Compound & Space group & Case & Functional & Remark & Result \\
\hline
orthorhombic Ag2 Ta3 & Fmmm, No. 69 & - & hybrid DFT (HSE06) & - & theoretical band gap 0.00 eV \\
cubic Co2 Fe1 Si1 & Fm$\bar{3}$m, No. 225 & Li substituting for Fe, site fraction 1/8 & DFT (r2SCAN) & doubtful & spin polarisation near the Fermi level 70.39 % \\